Simulation summary

| Formula | Symmetry | Theory | Result |
|---|---|---|---|
| Ba4YbRu3O12 | Cm | DFT-r2SCAN | mean net atomic charge of Ba from Bader analysis 1.62 e; mean net atomic charge of Yb from Bader analysis 2.09 e; mean net atomic charge of Ru from Bader analysis 1.84 e; mean net atomic charge of O from Bader analysis -1.18 e |
| NiAgZn6 | No. 123 | DFT-r2SCAN | mean net atomic charge of Ni from Bader analysis -0.30 e; mean net atomic charge of Ag from Bader analysis -0.36 e; mean net atomic charge of Zn from Bader analysis 0.11 e |
| Cu5AgAu4 | No. 47 | DFT-r2SCAN | mean net atomic charge of Cu from Bader analysis 0.31 e; mean net atomic charge of Ag from Bader analysis -0.05 e; mean net atomic charge of Au from Bader analysis -0.38 e |
| Li2AuSb | No. 216 | DFT-r2SCAN | mean net atomic charge of Li from Bader analysis 0.88 e; mean net atomic charge of Au from Bader analysis -1.11 e; mean net atomic charge of Sb from Bader analysis -0.64 e |
| K7O2IBr2 | No. 139 | r²SCAN+rVV10 | mean net atomic charge of K from Bader analysis 0.79 e; mean net atomic charge of O from Bader analysis -1.52 e; mean net atomic charge of I from Bader analysis -0.81 e; mean net atomic charge of Br from Bader analysis -0.86 e |
| SrPtSnGe2 | No. 107 | DFT-r2SCAN | mean net atomic charge of Sr from Bader analysis 1.43 e; mean net atomic charge of Pt from Bader analysis -1.19 e; mean net atomic charge of Sn from Bader analysis -0.06 e; mean net atomic charge of Ge from Bader analysis -0.09 e |
| NiRhP | P4/nmm | DFT-r2SCAN | mean net atomic charge of Ni from Bader analysis 0.17 e; mean net atomic charge of Rh from Bader analysis 0.03 e; mean net atomic charge of P from Bader analysis -0.20 e |
| BaLaFeTiO6 | No. 216 | r²SCAN+U | mean net atomic charge of Ba from Bader analysis 1.56 e; mean net atomic charge of La from Bader analysis 2.19 e; mean net atomic charge of Fe from Bader analysis 1.93 e; mean net atomic charge of Ti from Bader analysis 2.36 e; mean net atomic charge of O from Bader analysis -1.34 e |